DFT results

When ordered CrAs₀.₅P₀.₅ (space group Pmmn) is calculated with DFT-r2SCAN, the occupation n_3p per P atom is 3.9 and the centroid of the occupied P 3p PDOS (EF = 0) is -4.08 eV.